Within HSE06, rhombohedral Mg$_2$CdHg$_4$S$_7$ [R3m] (biaxially strained by +0.5% in the (0001) plane) is found to have a volume of 25 Å³/atom.

rhombohedral NaBi$_2$TaO$_6$ [R3] (biaxially strained by +1.5% in the (10$\bar{1}$0) plane) was studied in SevenNet-l3i5 (machine-learned potential), where its volume equals 15 Å³/atom.